Calculated properties

When RbNaPuO3 (P21/m) is calculated with HSE06, the theoretical Eg is 3.18 eV.
We ran r²SCAN on VCo2Pt3 (Cmmm) and found that its theoretical Eg is 0.00 eV.
We ran HSE06 on IrO2F (Cc) and found that its theoretical Eg is 0.00 eV.
We ran HSE06 on LiVP2Se6 (C2) and found that its theoretical Eg is 1.50 eV.
When KZn2Cl5 (P21/m) is calculated with HSE06, the theoretical Eg is 5.72 eV.
When AcZn3N3 (P63/m) is calculated with r²SCAN, the theoretical Eg is 0.78 eV.
We ran HSE06 on C20H28N2O10 (P-1) and found that its theoretical Eg is 4.46 eV.
When ZnPaMo2O8 (I-4) is calculated with HSE06, the theoretical Eg is 1.38 eV.
When K2Ba(SO4)2 (R-3m) is calculated with HSE06, the theoretical Eg is 7.81 eV.
When NaCeMgCl6 (P-31c) is calculated with HSE06, the theoretical Eg is 4.86 eV.
When Cs2NaYAt6 (Fm-3m) is calculated with HSE06, the theoretical Eg is 3.62 eV.
When Y4SbAs3 (Cmmm) is calculated with HSE06, the theoretical Eg is 0.00 eV.
We ran r²SCAN on V4Co5As5 (I-4) and found that its theoretical Eg is 0.90 eV.
When RuSbAs (Pmn21) is calculated with HSE06, the theoretical Eg is 0.64 eV.
We ran HSE06 on FeV2O6 (C2/c) and found that its theoretical Eg is 1.83 eV.
When nchwaningite (Mn2SiO3(OH)2·H2O) is calculated with HSE06, the theoretical Eg is 4.06 eV.
When C22H12F8N6NiO2 (P-1) is calculated with r2SCAN+rVV10, the theoretical Eg is 1.61 eV.
When Cs4SrGe3Se9 (R3) is calculated with r2SCAN+rVV10, the theoretical Eg is 2.37 eV.
We ran r²SCAN on KNaOsF6 (P312) and found that its theoretical Eg is 0.74 eV.
We ran HSE06 on SrSn2GeBr8 (P2/m) and found that its theoretical Eg is 2.47 eV.
When As2Po (P-3m1) is calculated with HSE06, the theoretical Eg is 0.00 eV.
When RbTmSnCl6 (P312) is calculated with HSE06 (remark: 4f levels left out), the theoretical Eg is 4.76 eV.
When LaNi2Ga4 (Pnma) is calculated with r²SCAN, the theoretical Eg is 0.00 eV.
We ran HSE06 on Rb2Nd2PaSe6 (C2/m) (remark: 4f levels left out) and found that its theoretical Eg is 2.04 eV.